Calculated properties

## MgAu2Zn [P4/mmm]
r2SCAN results
ratio of absorption cross-section to particle volume for a small sphere suspended in water at wavelengths of 400 to 700 nm: 8.7 μm²/μm³
ratio of absorption cross-section to particle volume for a small sphere suspended in water at wavelengths of 700 to 1350 nm: 2.9 μm²/μm³